HSE06 hybrid DFT run on Al3Hf3Ni2Rh (P-62m) finished: formation energy per atom = -0.77 eV/atom
MACE-MPA-0 (machine-learned potential) run on Ti2Co3NiAl10 (Amm2), +0.8% uniaxial strain along [010] finished: average volume per atom = 13.8 Å3/atom
DFT (PBEsol) run on Pb2Te3Zn (Immm) finished: density of states within about 0.2 eV of the Fermi energy = 0.140 states/eV per atom
DFT (PBEsol) run on Ag3Ca4Ge (R-3m), 3 GPa finished: average volume per atom = 22.4 Å3/atom
SevenNet-l3i5 (machine-learned potential) run on Zr6CoSe2 (P-62m) (remark: without LO-TO splitting) finished: highest-frequency Γ mode without LO–TO splitting = 210 cm⁻¹
r²SCAN+D3(BJ) run on InSbTe3 (Cmc21) finished: a-axis lattice constant = 4.260 Å, b = 21.13 Å, c lattice constant = 7.238 Å, density = 6.315 g cm⁻³, mean nearest-neighbour distance = 2.941 Å
DFT-LDA run on As4Ta3W (Cm) (remark: doubtful: it includes the strain energy of another functional's geometry) finished: energy difference ΔE with respect to the Cc ordered configuration = 0.685 meV/atom
DFT (PBEsol) run on BCNb6Si2 (C2/m) finished: average volume per atom = 14.3 Å3/atom
SCAN+rVV10 run on NbSSe7Sn3 (P3m1) finished: formation energy per atom = -0.47 eV/atom
TM run on ordered W0.4Mo0.6N (P-6m2) finished: density of states within about 0.2 eV of the Fermi energy = 0.595 states/eV per atom
PET-OMAD-S (machine-learned potential) run on Ag4BaY (F-43m) finished: compression modulus = 59 GPa
MACE-MPA-0 (machine-learned potential) run on PPd5 (C2/m) finished: G_VRH = 24.39 GPa, isotropic Young's modulus in the Voigt–Reuss–Hill (VRH) scheme = 69.00 GPa, polycrystalline Poisson's ratio ν (Hill average) = 0.414, polycrystalline longitudinal elastic wave velocity v_l = 4.033 km/s, S-wave velocity of the polycrystalline material = 1.542 km/s, elastic Debye temperature θ_D = 210.2 K
r²SCAN+rVV10 run on MnNi2RhSe8 (C2/m), 4 GPa (remark: not the ground state) finished: density of states within about 0.4 eV of the Fermi energy = 0.353 states/eV per atom, spin polarisation of the electronic states near the Fermi level = 4.63 %, maximum atom-resolved spin moment = 3.236 Bohr magnetons
DFT (PBEsol) run on Pb3Hg3S2Te4 (P4mm) finished: formation energy per atom = -0.18 eV/atom
HSE06+D3 run on C5H5NO (P41212), 2 GPa (remark: doubtful) finished: electron effective mass m* = 2.78 m_e
DFT (PBEsol) run on AsF6LiRb2 (Fm-3m), -2.4% [001] uniaxial strain (remark: doubtful) finished: electron effective mass m* = 1.37 m_e
LAK run on Hf3Co3GeSi2 (P-6) finished: density of states within about 0.2 eV of the Fermi energy = 0.587 states/eV per atom
r2SCAN meta-GGA run on Cu2MgS2SeSiTe (Cm), ordered Cm structure with 67% unlike-atom pairs finished: calculated band gap = 1.40 eV
PBEsol+DMFT run on Co8Fe (I4/mmm) finished: maximum long-time d-shell magnetic moment in the paramagnetic phase = 1.685 Bohr magnetons, maximum instantaneous local moment of a d shell = 2.337 Bohr magnetons, QP mass enhancement = 2.288
Stillinger-Weber (force field) run on Cd2Hg2ZnSe5 (I-4m2) finished: G_VRH = 24.94 GPa, isotropic Young's modulus in the Voigt–Reuss–Hill (VRH) scheme = 65.01 GPa, elastic tensor component C11 = 94.31 GPa, elastic tensor component C12 = 31.35 GPa, elastic tensor component C13 = 41.00 GPa, elastic tensor component C33 = 80.41 GPa
AM05 run on Ag2MgSe4Zr (I-4), +3.6% (001) biaxial strain finished: hole conductivity effective mass (directional harmonic mean) = 1.071 m_e
DFT (PBEsol) run on KNiGaF6 (P312), spins parallel finished: average volume per atom = 14.9 Å3/atom
r2SCAN meta-GGA run on MnSn2 (P4/mmm) (remark: not the ground state) finished: magnetic moment = 1.30 Bohr magnetons per atom
PET-OMat-S+D3(BJ) (machine-learned potential) run on ordered In0.8Ga0.2N (I-4), biaxially strained by +2.4% in the (001) plane, cell otherwise fixed finished: energy difference ΔE with respect to the unstrained lattice = 14.74 meV/atom, ⟨σ_∥⟩ (tension positive) = 6.298 GPa